compound	space group	system	functional	remark	density of electronic states g(E) within roughly 0.4 eV on either side of the Fermi level [states/eV per atom]
TaNbP2 (tantalum niobium phosphide)	Cm	-	r2SCAN+SOC	-	0.183
Ru	Fm-3m	-	PBEsol	-	1.002
LiInOTe	Pmm2	-	PBE	-	0.193
Ta-Mo-Co compound Ta2MoCo9	R3m	-	PBEsol	-	0.988
Sn3C2Ge	P3m1	N substituting for C (site 2 of 2), doped with 12.5% nitrogen	r2SCAN	-	0.193
TiMoAl10	R-3	Sn substituting for Al (next to 9 Al and 3 Ti), 1 in 40	PBE	-	0.384
MoReS3Se	P3m1	Sb substituting for Se, 1 in 4	PBE+D3(BJ)	doubtful: the cells may differ in a second way, such as a distortion that only some of them made, so their differences needn't come from the stated change	0.260
VIr3	Pm-3m	neutral H interstitial, 32-atom cell	r2SCAN+rVV10	-	0.576
LaSb2 (lanthanum diantimonide)	Cmce	-	r2SCAN	doubtful	0.330
Zr4CdAlC2 (zirconium cadmium aluminum carbide)	P-6m2	biaxially strained by -0.75% in the (0001) plane	vdW-DF-cx	-	0.549
NbS2 (niobium disulfide)	P63/mmc	-	GFN1-xTB (tight binding)	-	0.987
LaCo4Zn	P-6m2	-	PBEsol	doubtful	1.132